| formula | space group | system | theory | remark | surface energy [J/m2] |
|---|---|---|---|---|---|
| ZnBi2O6(11-20) | P-31m, No. 162 | 10.9 Å film | optPBE-vdW | doubtful: it includes the strain energy of another functional's geometry | 0.93 |
| NaCd4As3(11-20) | R-3m, No. 166 | 4.4 Å film | PBEsol | - | 0.50 |